* YScAu2Ga2 (C2/m): DFT-r2SCAN calculated Eg 0.00 eV
* barium yttrium tantalum oxide Ba2YTaO6 (C2/m, no. 12): DFT-PBEsol V/N 14.8 Å³/atom
* Na2SbO3F (I4mm): DFT-PBEsol hole conductivity effective mass (directional harmonic mean) 1.321 m₀, shear modulus (VRH average) 43.53 GPa, Young's modulus (Voigt–Reuss–Hill average) 112.3 GPa, elastic stiffness constant C11 199.5 GPa, elastic stiffness constant C12 48.40 GPa
* HgMg3Se3Te (P3m1, no. 156), (11-20)-plane biaxial strain: +2.4%: r2SCAN+D3(BJ)-ATM energy relative to the unstrained structure 6.902 meV atom⁻¹, average in-plane stress (tensile positive) 1.665 GPa
* In2Se (P-3m1), -1.5% biaxial strain in the (11-20) plane: MACE-MPA-0 (machine-learned potential) (remark: without LO-TO splitting) highest optical phonon frequency at Γ 103 cm-1
* CuAl2-type Ta2Ni, (100)-plane biaxial strain: -1%: DFT-r2SCAN DOS near EF (about ±0.2 eV) 0.859 states/eV per atom, energy relative to the unstrained structure 3.680 meV atom⁻¹, average in-plane stress (tensile positive) -3.852 GPa
* Rh-Sn compound Rh5Sn3 (Cmmm, no. 65): DFT-PBEsol E_f -0.42 eV/atom
* Ga5AlP2As4 (R3, no. 146), +3.6% axial strain in the [1-100] direction: GFN1-xTB (tight binding) wavenumber of the lowest-lying optical phonon at the Brillouin zone centre (negative if imaginary) 54.55 cm-1